{"formula": "In3PSb2", "sg": "P-3m1", "case": "(11-20) surface, 6.0 Å film", "xc": "HISS", "density of electronic states g(E) within roughly 0.2 eV on either side of the Fermi level [states/eV per atom]": 0.375}
{"formula": "Zr2Ga(10-10) surface", "sg": "P6_3/mmc, no. 194", "case": "4.2 Å thick film", "xc": "r2SCAN-L", "density of electronic states g(E) within roughly 0.2 eV on either side of the Fermi level [states/eV per atom]": 1.657}
{"formula": "La3Pt2NiZnSn2", "sg": "Amm2", "xc": "HSE06 hybrid DFT", "density of electronic states g(E) within roughly 0.2 eV on either side of the Fermi level [states/eV per atom]": 0.521}
{"formula": "Mg4HfAg5(101) surface", "sg": "P4/mmm, no. 123", "case": "6.3 Å thick film", "xc": "r2SCAN meta-GGA", "density of electronic states g(E) within roughly 0.2 eV on either side of the Fermi level [states/eV per atom]": 0.509}
{"formula": "Ir2Si(100) surface", "sg": "Pnma, no. 62", "case": "5.3 Å thick film", "xc": "r2SCAN+SOC", "remark": "doubtful", "density of electronic states g(E) within roughly 0.2 eV on either side of the Fermi level [states/eV per atom]": 0.795}
{"formula": "TaNbSn", "sg": "I4mm", "case": "(110) surface, 12.4 Å film", "xc": "DFT-LDA", "density of electronic states g(E) within roughly 0.2 eV on either side of the Fermi level [states/eV per atom]": 1.116}
{"formula": "BaSrCuGe", "case": "(11-20) film, about 9 Å thick (on the ordered crystal's own axes), with La for the outermost Ba", "xc": "DFT-LDA", "density of electronic states g(E) within roughly 0.2 eV on either side of the Fermi level [states/eV per atom]": 0.952, "maximum site-projected spin moment [μ_B]": 0.000}
{"formula": "L12 FePd3(311) surface", "case": "4.6 Å thick film", "xc": "r2SCAN meta-GGA", "density of electronic states g(E) within roughly 0.2 eV on either side of the Fermi level [states/eV per atom]": 0.490, "maximum site-projected spin moment [μ_B]": 3.611}
{"formula": "SrRuRhP2", "sg": "I-4m2", "xc": "DFT-LDA", "density of electronic states g(E) within roughly 0.2 eV on either side of the Fermi level [states/eV per atom]": 0.353}
{"formula": "WIr8(001) surface", "sg": "I4/mmm, no. 139", "case": "3.8 Å thick film", "xc": "vdW-DF3-opt1", "remark": "doubtful", "density of electronic states g(E) within roughly 0.2 eV on either side of the Fermi level [states/eV per atom]": 1.685}
{"formula": "GdRuSi(100) surface", "sg": "P4/nmm, no. 129", "case": "4.2 Å thick film", "xc": "DFT (PBEsol)", "density of electronic states g(E) within roughly 0.2 eV on either side of the Fermi level [states/eV per atom]": 1.057, "spin polarisation of the electronic states near the Fermi level [%]": -3.82, "maximum site-projected spin moment [μ_B]": 6.779}
{"formula": "TaNiP(010) surface", "sg": "Pnma, no. 62", "case": "7.1 Å thick film", "xc": "TM", "density of electronic states g(E) within roughly 0.2 eV on either side of the Fermi level [states/eV per atom]": 0.611}
{"formula": "La3Cu2Sn2(100) surface", "sg": "Immm, no. 71", "case": "4.4 Å thick film", "xc": "HSE06 hybrid DFT", "density of electronic states g(E) within roughly 0.2 eV on either side of the Fermi level [states/eV per atom]": 0.479, "spin polarisation of the electronic states near the Fermi level [%]": 43.21, "maximum site-projected spin moment [μ_B]": 0.083}
{"formula": "RhZn2Ga(0001) surface", "sg": "P6_3/mmc, no. 194", "case": "15.8 Å thick film", "xc": "HSE12s", "density of electronic states g(E) within roughly 0.2 eV on either side of the Fermi level [states/eV per atom]": 0.412}
{"formula": "Sc3Zr", "sg": "P-6m2", "case": "(11-20) surface, 9.8 Å film", "xc": "HISS", "density of electronic states g(E) within roughly 0.2 eV on either side of the Fermi level [states/eV per atom]": 0.987}
{"formula": "bcc sodium(111) surface", "case": "4.8 Å thick film", "xc": "WC", "remark": "doubtful", "density of electronic states g(E) within roughly 0.2 eV on either side of the Fermi level [states/eV per atom]": 0.560}